Simulation summary

| Formula | Symmetry | Case | Functional | Result |
|---|---|---|---|---|
| hexagonal Zr3Cu4Si2 | P-62m | - | TPSS | density of states within about 0.2 eV of the Fermi level 0.378 states/eV per atom |
| trigonal NbAsBr | P3m1 | - | PBE+D3(BJ) | density of states within about 0.2 eV of the Fermi level 0.708 states/eV per atom; mean Fermi velocity 3.644 10⁵ m/s |
| orthorhombic AgCuAl2 | Imm2 | - | PBEsol | density of states within about 0.2 eV of the Fermi level 0.256 states/eV per atom; mean Fermi velocity 8.952 10⁵ m/s; Drude plasma energy (mean over directions) 6.589 eV; resistivity times mean free path, ρλ (mean over directions) 12.11 10⁻¹⁶ Ω m² |
| hexagonal MoNbS4 | P-6m2 | - | r2SCAN+D3(BJ)-ATM | density of states within about 0.2 eV of the Fermi level 0.426 states/eV per atom |
| W4MoN5 | Cm | - | revPBE | density of states within about 0.2 eV of the Fermi level 0.543 states/eV per atom |
| cubic TaGe | F-43m | - | PBEsol | density of states within about 0.2 eV of the Fermi level 0.798 states/eV per atom; mean Fermi velocity 3.967 10⁵ m/s; elastic constant C11 99.39 GPa; elastic constant C12 89.55 GPa; elastic constant C44 -15.94 GPa |
| In2PBi | R3m | -1.6% uniaxial strain along [11-20] | vdW-DF | density of states within about 0.2 eV of the Fermi level 0.202 states/eV per atom; mean Fermi velocity 3.488 10⁵ m/s; energy relative to the unstrained cell 0.856 meV/atom; uniaxial stress, positive in tension -0.521 GPa |
| AgSn | R-3m | - | revPBE | density of states within about 0.2 eV of the Fermi level 0.327 states/eV per atom |
| ReMoO6 | - | 2D form | LDA | density of states within about 0.2 eV of the Fermi level 0.197 states/eV per atom |
| tetragonal ZrZn3 | I4/mmm | constrained to the ZrAl3 lattice | LDA | density of states within about 0.2 eV of the Fermi level 0.749 states/eV per atom |
| rhombohedral CdMnSeTe | R-3m | - | rSCAN | density of states within about 0.2 eV of the Fermi level 0.427 states/eV per atom; spin polarisation near the Fermi level -7.29 %; largest spin moment on one atom 4.187 μB |
| orthorhombic HfTiN | Pmn2_1 | - | PBE | density of states within about 0.2 eV of the Fermi level 0.472 states/eV per atom |
| orthorhombic Al2B2N3P | Pmm2 | - | PBE | density of states within about 0.2 eV of the Fermi level 0.171 states/eV per atom |
| rock-salt SiC | Fm-3m | - | PBE | density of states within about 0.2 eV of the Fermi level 0.150 states/eV per atom; energy relative to the P63mc (form 1) structure 743.4 meV/atom; mean Fermi velocity 5.212 10⁵ m/s |
| cubic Ru3Rh | Pm-3m | - | PBE+D3(BJ) | density of states within about 0.2 eV of the Fermi level 0.967 states/eV per atom; mean Fermi velocity 6.200 10⁵ m/s |
| rhombohedral La2CoNi | R3m | at 6 gigapascals | rev-vdW-DF2 | density of states within about 0.2 eV of the Fermi level 1.129 states/eV per atom |
| cubic platinum monogermanide | F-43m | - | r²SCAN | density of states within about 0.2 eV of the Fermi level 0.409 states/eV per atom; mean Fermi velocity 9.863 10⁵ m/s |
| orthorhombic In3Pb | Cmmm | constrained to the In3Ga lattice | r²SCAN | density of states within about 0.2 eV of the Fermi level 0.401 states/eV per atom; mean Fermi velocity 11.84 10⁵ m/s |
| MgNiH2 | P4/mmm | +2% biaxial strain in the (001) plane | PBE | density of states within about 0.2 eV of the Fermi level 0.179 states/eV per atom; mean Fermi velocity 7.595 10⁵ m/s; mean in-plane stress, positive in tension 4.385 GPa |
| hexagonal BaReO3 | P6_3mc | (0001) biaxial strain, ε = -2% | PBEsol | density of states within about 0.2 eV of the Fermi level 0.451 states/eV per atom; mean in-plane stress, positive in tension -3.603 GPa |
| rhombohedral Sc3BN4 | R-3m | - | PBEsol | density of states within about 0.2 eV of the Fermi level 0.018 states/eV per atom |
| hcp palladium | P6_3/mmc | - | WC+SOC | density of states within about 0.2 eV of the Fermi level 2.250 states/eV per atom |
| tetragonal CdTiO2S | P4/mmm | constrained to the PbTiO2S lattice | LDA | density of states within about 0.2 eV of the Fermi level 0.148 states/eV per atom |
| tetragonal ordered Ta0.5Nb0.5C | P4/mmm | (110) biaxial strain, ε = +1% | PBEsol | density of states within about 0.2 eV of the Fermi level 0.340 states/eV per atom; mean Fermi velocity 8.552 10⁵ m/s; energy relative to the unstrained cell 5.364 meV/atom; mean in-plane stress, positive in tension 7.656 GPa |